| Formula | Symmetry | Case | Method | Remark | Result |
|---|---|---|---|---|---|
| wz-AlN:Ca,Zr with 16.7% Ca and 16.7% Zr as percentages of all cation sites | - | (0001) film at -3% biaxial strain, one quasi-random Al32Ca8Zr8N48 cell | r2SCAN+rVV10 | - | calculated density 3.790 g/cm3; effective frequency of polar phonons polarized perpendicular to c 563 cm⁻¹; effective polar optical phonon frequency parallel to the c axis 509 cm⁻¹ |
| W2C | P-31m | Ni on C's site, the lowest of the inequivalent sites | r2SCAN | - | Ni Bader charge -0.73 e; atomic magnetic moment of nickel 0.0 Bohr magnetons; Ω_rel 9.2 Å³; closest Ni-W contact 2.22 Å |
| bare tungsten(110) | - | Si2Cl6 adsorbed on a full inhibitor layer of butanethiol (bound by BuSH → C4H9* + S* + ½ H2; 2.7 per nm²), 1.48 nm² cell, gas at 10 Pa | transition-state theory on optB88-vdW//r2SCAN+rVV10 | not checked against measurements; with estimated vibrations | log10 θeq of the intact molecule at 400 °C, neglecting reactions -7.4 |
| NH₂/NH₃-terminated AlN(0001) (3:1 ratio, all surface Al atoms capped) | - | band of the Al-N stretch of NH2 bonded to Al (mixed with the motion of the slab's own bonds; the higher in wavenumber of 2 such; one mode per cell), 1.0 nm² cell | PBEsol | the slab has an unscreened polarization field; less sure, as it couples to atoms that were held | ν̃_harm 715 cm⁻¹ |
| silanol-terminated SiO₂ (α-cristobalite, (101) face) with 4.9 single ≡Si–OH sites per nm² | - | surface O atom (bonded to Si, and to Si of the adsorbate; level with the adsorbate-free surface's top heavy atom) beside the adsorbed product of the step O-SiH(NMe2)2* + H → O-SiH(NMe2)(NMeCH2)* + H2 (earlier: SiH(NMe2)3 binds at O-H and loses NMe2 as HNMe2), coverage 0.61 per nm² | r2SCAN ΔSCF on r2SCAN+rVV10 geometries | its lab check passed, but had no case like this; the product may have lower forms | binding energy Eb of the oxygen 1s level with respect to the vacuum level of the surface without adsorbates (calibrated to one measured line) 537.60 eV; EB(O 1s) − EB(substrate O 1s) -0.38 eV; initial-state contribution to the O 1s core-level shift relative to the substrate peak -0.26 eV; ΔBE_final(O 1s) vs. substrate peak -0.12 eV |
| organosilicate glass (SiCOH) with CH2 as a quarter of its bridges (modelled as Si32C16O48H32) | - | reaction Si-O + HF → Si-F + H-O of one molecule with one Si-O bond, at one 1.62 Å bond picked for a low transition state, with the attacked Si bonded to 3 O and 1 C, and the leaving O to 2 Si at an angle of 127° to the bond | r2SCAN on r2SCAN+rVV10 geometries | the same calculation in r2SCAN+rVV10 missed its lab check on reaction energies; the glass is a bond-switching model; the attacked bond doesn't fully break | energy of reaction from the separated gas molecule and glass, negative when energetically favored 0.22 eV |
| Mg-doped GaAs (F-43m, 3.4×10²⁰ cm⁻³, 1.56% of Ga sites substituted) | - | periodic array of neutral dopants, at the undoped r2SCAN lattice, no spin-orbit coupling | LAK on r2SCAN geometries | not checked against measurements | M_rms·V_cell for dopant scattering of holes (q = 0.48 Å⁻¹, states 0.20 eV from Ev) 33 eV Å³ |
| CH adsorbed on Si-terminated CoSi2(111) precovered with 16.1 Si per nm² | - | 1.12 nm² cell | rev-vdW-DF2 | - | net atoms-in-molecules (AIM) charge of the adsorbate -1.89 e; adsorbate-induced work function change -0.27 eV; highest unscaled harmonic adsorbate frequency ω_max 2997 cm⁻¹ |
| acetylacetone (enol) adsorbed on TiN(111), with a full layer of NH in the places of the next N | - | coverage 1.08 per nm², intact | vdW-DF2 | not checked against measurements; an idealized termination | adsorption energy E_ads (negative = exothermic) -0.54 eV |
| OH/H-terminated Si(100)-(2×1) (one of each per dimer, all OH on the same side of the dimer row) | - | reaction O-H* + SiH3(NiPr2) → O-SiH3* + HNiPr2 (first ligand exchange), 1.18 nm² cell | r2SCAN+rVV10 | its k-points omit Γ, so the gap may be too wide | slab HOMO energy vs. vacuum before reaction -4.93 eV; slab LUMO energy relative to vacuum before the reaction step -3.39 eV; slab HOMO energy vs. vacuum after reaction (any gas-phase product removed) -4.98 eV |
| 4H-silicon carbide | - | Mn substituting for Si, on the hexagonal site of Si, net spin 4 μB at charge -1 and 5 μB at charge -2 | DD-r2SCAN | such values missed their lab check | emission FWHM at 0 K for electron capture in charge state -1 0.41 eV; emission FWHM at 0 K for hole capture in charge state -2 0.37 eV |
| K dissolved interstitially in low-k organosilicate glass (SiCOH) with two CH3 groups for every three Si | - | charge +1, mean over cells | r2SCAN | the glass is a bond-switching model | q_Bader(K) at the starting point of migration 0.91 e; net spin moment at the start of migration 0 Bohr magnetons; closest-atom distance from K at the starting site for migration 2.73 Å; distortion energy of the amorphous matrix in the initial state of migration 0.30 eV |